{"compound": "strontium carbonate(0 1 0) slab", "space_group": "P2_1/m, No. 11", "system": "7.6 Å thick film", "method": "HSE06 hybrid DFT", "average nearest-neighbor distance [Å]": 1.517, "vertical distance between the film's topmost and bottommost nuclei [Å]": 7.007, "minimum distance between any two atoms [Å]": 1.266}
{"compound": "FeIr8 intermetallic", "space_group": "I4/mmm, No. 139", "system": "(1 1 0) surface, 11.4 Å thick film", "method": "r2SCAN meta-GGA", "average nearest-neighbor distance [Å]": 2.639, "vertical distance between the film's topmost and bottommost nuclei [Å]": 9.366, "minimum distance between any two atoms [Å]": 2.608}
{"compound": "BaScZn2", "space_group": "P4/mmm", "system": "(110) surface, 7.5 Å film", "method": "r2SCAN meta-GGA", "average nearest-neighbor distance [Å]": 2.940, "vertical distance between the film's topmost and bottommost nuclei [Å]": 6.360, "minimum distance between any two atoms [Å]": 2.687}
{"compound": "Ru6Al5P", "space_group": "Immm", "system": "(001) surface, 6.3 Å film", "method": "r2SCAN meta-GGA", "average nearest-neighbor distance [Å]": 2.493, "vertical distance between the film's topmost and bottommost nuclei [Å]": 4.484, "minimum distance between any two atoms [Å]": 2.429}
{"compound": "hafnium tin selenide Hf2SnSe6", "space_group": "C2/m, No. 12", "system": "nanosheet, 2-layer stack", "method": "HSE06+D3", "average nearest-neighbor distance [Å]": 2.644, "out-of-plane distance between the outermost atoms [Å]": 9.712, "average spacing between adjacent layers [Å]": 6.421}
{"compound": "Au3Ag2In", "space_group": "P-6m2", "system": "(11-20) surface, 8.9 Å film", "method": "r2SCAN meta-GGA", "average nearest-neighbor distance [Å]": 2.803, "vertical distance between the film's topmost and bottommost nuclei [Å]": 8.547, "minimum distance between any two atoms [Å]": 2.766}
{"compound": "Ti4FeRh intermetallic", "space_group": "P4/mmm, No. 123", "system": "(1 1 0) surface, 4.2 Å thick film", "method": "r2SCAN meta-GGA", "average nearest-neighbor distance [Å]": 2.404, "vertical distance between the film's topmost and bottommost nuclei [Å]": 2.000, "minimum distance between any two atoms [Å]": 2.302}
{"compound": "FrPbSb", "space_group": "C2/m", "system": "(110) surface, 8.6 Å film", "method": "r2SCAN meta-GGA", "average nearest-neighbor distance [Å]": 3.252, "vertical distance between the film's topmost and bottommost nuclei [Å]": 7.404, "minimum distance between any two atoms [Å]": 2.848}
{"compound": "Ta3Cr intermetallic", "space_group": "P4/mmm, No. 123", "system": "(1 1 0) surface, 8.9 Å thick film", "method": "r2SCAN meta-GGA", "average nearest-neighbor distance [Å]": 2.621, "vertical distance between the film's topmost and bottommost nuclei [Å]": 6.516, "minimum distance between any two atoms [Å]": 2.553}
{"compound": "titanium tin selenide TiSnSe4", "space_group": "C2/m, No. 12", "system": "nanosheet, 2-layer stack", "method": "rVV10", "average nearest-neighbor distance [Å]": 2.623, "out-of-plane distance between the outermost atoms [Å]": 9.341, "average spacing between adjacent layers [Å]": 6.120}
{"compound": "strontium tin sulfide SrSnS2", "space_group": "P2_1/m, No. 11", "system": "(1 0 0) surface, 8.4 Å thick film", "method": "GGA-PBEsol", "average nearest-neighbor distance [Å]": 2.688, "vertical distance between the film's topmost and bottommost nuclei [Å]": 7.657, "minimum distance between any two atoms [Å]": 2.553}
{"compound": "cobalt nickel arsenide CoNiAs", "space_group": "F-43m, No. 216", "system": "(1 1 0) surface, 7.6 Å thick film", "method": "r2SCAN meta-GGA", "average nearest-neighbor distance [Å]": 2.282, "vertical distance between the film's topmost and bottommost nuclei [Å]": 5.915, "minimum distance between any two atoms [Å]": 2.251}